crystal & space group & case & theory & result \\
\hline
tetragonal HfFeGe & No. 129 & (0 0 1)-oriented surface, 18.7 Å thick film & HSE06 hybrid DFT & electronic DOS in a window of about ±0.2 eV centered on the Fermi energy 0.325 states/eV per atom \\
tetragonal Sc$_{5}$ZrRh$_{4}$ & No. 123 & - & r2SCAN meta-GGA & lattice parameter along the a axis 3.215 Å; unit-cell parameter c 17.39 Å; D$_{calc}$ 6.725 g/cc; mean nearest-neighbour distance 2.823 Å; shortest interatomic distance d$_{min}$ 2.774 Å \\